Simulation summary

AgCu5Zn4 (101) surface (P4/mmm, #123), t_film = 5.7 Å / SevenNet-0 (machine-learned potential) / surface formation energy: 1.26 J/m^2